r2SCAN with HSE06 band edges gives Ir_Al in ordered Ga0.25Al0.75P (P-43m, No. 215) (chemically ordered alloy) (remark: spin-orbit coupling matters here, and is left out; less sure for a partly filled d or f shell; a charge may not be stable) a transition level above valence band (-1/-2) of 2.29 eV and a transition level below conduction band (-1/-2) of 0.02 eV.